{"compound": "polar orthorhombic (Pca21) HfO2 with La on 6.25% of the cation sites and W on 3.12% of the cation sites", "system": "stress-free, one quasi-random Hf29La2WO64 cell, single domain, axis 1 the long one and 3 along the polarization as counted from fluorite", "method": "LDA", "remark": "not checked against measurements", "elastic constant C11 [GPa]": 385, "elastic constant C22 [GPa]": 397, "elastic constant C33 [GPa]": 375, "elastic constant C23 [GPa]": 140, "elastic constant C13 [GPa]": 127, "elastic constant C12 [GPa]": 161}
{"compound": "polar Pca2₁ Hf0.5Zr0.5O2 with cation-site Al and anion-site F fractions of 6.25% and 3.12% respectively", "system": "stress-free, one quasi-random Hf15Zr15Al2O62F2 cell, single domain, axis 1 the long one and 3 along the polarization as counted from fluorite", "method": "PBEsol", "remark": "not checked against measurements", "elastic constant C11 [GPa]": 328, "elastic constant C22 [GPa]": 373, "elastic constant C33 [GPa]": 372, "elastic constant C23 [GPa]": 128, "elastic constant C13 [GPa]": 99, "elastic constant C12 [GPa]": 128}
{"compound": "wurtzite ZnO with Ce on 4.17% of the cation sites and compensating vacancies on 4.17% of the cation sites", "system": "stress-free, one quasi-random Zn44Ce2O48 cell, single domain", "method": "PBEsol", "remark": "not checked against measurements", "elastic constant C11 [GPa]": 184, "elastic constant C12 [GPa]": 109, "elastic constant C13 [GPa]": 99, "elastic constant C33 [GPa]": 206, "elastic constant C44 [GPa]": 35}
{"compound": "Be/Hf co-substituted wurtzite GaN with cation-site fractions of 16.7% Be and 16.7% Hf", "system": "stress-free, one quasi-random Ga32Be8Hf8N48 cell, single domain", "method": "r2SCAN+rVV10", "remark": "not checked against measurements", "elastic constant C11 [GPa]": 307, "elastic constant C12 [GPa]": 136, "elastic constant C13 [GPa]": 123, "elastic constant C33 [GPa]": 285, "elastic constant C44 [GPa]": 88}
{"compound": "Na/Al co-substituted wurtzite ZnO with cation-site fractions of 25% Na and 25% Al", "system": "stress-free, one quasi-random Zn24Na12Al12O48 cell, single domain", "method": "r2SCAN", "remark": "not checked against measurements", "elastic constant C11 [GPa]": 157, "elastic constant C12 [GPa]": 87, "elastic constant C13 [GPa]": 79, "elastic constant C33 [GPa]": 154, "elastic constant C44 [GPa]": 38}
{"compound": "cation-codoped polar orthorhombic Hf0.5Zr0.5O2 containing Zn (6.25% of cation sites) and W (6.25% of cation sites)", "system": "stress-free, one quasi-random Hf14Zr14Zn2W2O64 cell, single domain, axis 1 the long one and 3 along the polarization as counted from fluorite", "method": "HSE06", "remark": "not checked against measurements", "elastic constant C11 [GPa]": 284, "elastic constant C22 [GPa]": 377, "elastic constant C33 [GPa]": 377, "elastic constant C23 [GPa]": 122, "elastic constant C13 [GPa]": 77, "elastic constant C12 [GPa]": 108}
{"compound": "Be/Ti co-substituted wurtzite AlN with cation-site fractions of 4.17% Be and 4.17% Ti", "system": "stress-free, one quasi-random Al44Be2Ti2N48 cell, single domain", "method": "HSE06", "remark": "not checked against measurements", "elastic constant C11 [GPa]": 394, "elastic constant C12 [GPa]": 141, "elastic constant C13 [GPa]": 114, "elastic constant C33 [GPa]": 359, "elastic constant C44 [GPa]": 120}
{"compound": "polar orthorhombic (Pca21) HfO2 with Ba on 6.25% of the cation sites and Nb on 12.5% of the cation sites", "system": "stress-free, one quasi-random Hf26Nb4Ba2O64 cell, single domain, axis 1 the long one and 3 along the polarization as counted from fluorite", "method": "r2SCAN", "remark": "not checked against measurements", "elastic constant C11 [GPa]": 281, "elastic constant C22 [GPa]": 341, "elastic constant C33 [GPa]": 334, "elastic constant C23 [GPa]": 110, "elastic constant C13 [GPa]": 78, "elastic constant C12 [GPa]": 104}
{"compound": "cation-codoped polar orthorhombic Hf0.5Zr0.5O2 containing Mg (6.25% of cation sites) and Nb (12.5% of cation sites)", "system": "stress-free, one quasi-random Hf13Zr13Nb4Mg2O64 cell, single domain, axis 1 the long one and 3 along the polarization as counted from fluorite", "method": "r2SCAN", "remark": "not checked against measurements", "elastic constant C11 [GPa]": 311, "elastic constant C22 [GPa]": 377, "elastic constant C33 [GPa]": 376, "elastic constant C23 [GPa]": 120, "elastic constant C13 [GPa]": 82, "elastic constant C12 [GPa]": 116}
{"compound": "cation-codoped polar orthorhombic ZrO2 containing La (12.5% of cation sites) and Mo (6.25% of cation sites)", "system": "stress-free, one quasi-random Zr26La4Mo2O64 cell, single domain, axis 1 the long one and 3 along the polarization as counted from fluorite", "method": "r2SCAN+rVV10", "remark": "not checked against measurements", "elastic constant C11 [GPa]": 261, "elastic constant C22 [GPa]": 322, "elastic constant C33 [GPa]": 321, "elastic constant C23 [GPa]": 120, "elastic constant C13 [GPa]": 88, "elastic constant C12 [GPa]": 110}
{"compound": "polar Pca2₁ HfO2 with cation-site Al and anion-site H fractions of 3.12% and 1.56% respectively", "system": "stress-free, one quasi-random Hf31AlO63H cell, single domain, axis 1 the long one and 3 along the polarization as counted from fluorite", "method": "LDA", "remark": "not checked against measurements", "elastic constant C11 [GPa]": 416, "elastic constant C22 [GPa]": 408, "elastic constant C33 [GPa]": 392, "elastic constant C23 [GPa]": 137, "elastic constant C13 [GPa]": 131, "elastic constant C12 [GPa]": 167}